Simulation summary

With r2SCAN, we obtain for an O atom (bonded to 1 In and 2 Ga; 2.70 Å from the defect) at an O vacancy (charge +2; the missing O was bonded to 1 In, 1 Ga and 1 Zn; nearest metals Zn at 1.8 Å, In at 2.3 Å, Ga at 2.5 Å, Ga at 3.5 Å and In at 4.0 Å) in low-density a-InGaZnO4 (ρ = 5.24 g/cm³) (remark: such values missed their lab check; a learned potential made the glass; includes a lasting rearrangement of the glass) an oxygen-17 quadrupolar coupling C_Q of 4.52 MHz and a quadrupolar asymmetry parameter ηQ of 0.52.